Calculations on MoSi3C4 [No. 42] with GAM yield a total magnetic moment per atom of 0.25 μ_B/atom. With revTPSS, we obtain for Cs2KMoBrCl5 [I4mm] a total magnetic moment per atom of 0.10 μ_B/atom.